DFT results

Q: What does CCSD(T) with measured sublimation enthalpies give for the reaction MoHCp(CO)3(g) → Mo(s) + 1/2 C2H4(g) + 2 C2H2(g) + 3 CO(g)?
A: The reaction enthalpy at 298 K is 4.97 eV.

Task: estimate the ωB97M-V with measured sublimation enthalpies result for the reaction Ir(acac)(CO)2(g) + 19/2 O3(g) → Ir(s) + 3 CO2(g) + 4 CO(g) + 19/2 O2(g) + 7/2 H2O(g) (acac: acetylacetonate) (remark: this method missed its lab check).
Answer: reaction enthalpy at 298 K -36.27 eV

Q: What does ωB97M-V with measured sublimation enthalpies give for the net reaction Ru(PF3)5(gas) + 15 HCOOH(gas) → Ru(solid) + 15 CO2(gas) + 5 PH3(gas) + 15 HF(gas) (remark: this method missed its lab check)?
A: The reaction enthalpy at 298 K is 8.45 eV.

Task: estimate the ωB97M-V with measured sublimation enthalpies result for the reaction 3/4 [AlH(CH3)2]2(g) + 1/2 [RhCl3]2(g) → Rh(s) + 3/2 Al(CH3)Cl2(g) + 3/2 CH4(g) (remark: this method missed its lab check).
Answer: reaction enthalpy at 298 K -6.39 eV